Computed values

V6WO12 (space group R-3), (11-20) surface, 8.9 Å film | r2SCAN+rVV10 | ionisation energy: 3.8 eV
Nb4AlC2As (space group P-6m2), (11-20) facet, 8.0-Å-thick slab | HSE06 | vacuum work function: 3.8 eV
Sb5Se8 (space group F-43m), substitutional chlorine impurity at the selenium site (Cl_Se) (3-fold site), 1 in every 32 substituted | HSE06 (remark: doubtful: the cells may differ in a second way, such as a distortion that only some of them made, so their differences needn't come from the stated change) | DOS within ~0.4 eV of EF: 0.276 states/eV per atom
Rh5Pt (space group P4/mmm), (110) facet, 5.7-Å-thick slab | PBEsol | specific surface energy: 2.6 J m-2
La4Cu3S4O4 (space group Fmm2), neutral lanthanum self-interstitial (La_i), supercell of 30 atoms | PBEsol (remark: doubtful: it relaxed to a cell whose proportions differ from the given one's by over 8%) | DOS within ~0.4 eV of EF: 0.217 states/eV per atom
Mn2CoPd8 (space group C2/m) | MACE-MPA-0 (machine-learned potential) | V/N: 15 Å³/atom
GeO2 (space group C2/m), (001) facet, 19.6-Å-thick slab | HSE06 | ionisation energy: 9.6 eV
BaVS3 (space group C2221), (110) facet, 11.4-Å-thick slab | MACE-MPA-0 (machine-learned potential) | specific surface energy: 0.3 J m-2